Simulation summary

Q: What does revTPSS give for Sr4Ca4SnGe3 (space group Pm) (remark: doubtful: it includes the strain energy of another functional's geometry)?
A: The mixing energy relative to SrCaSn and SrCaGe in the Pnma structure is 5.793 meV/atom.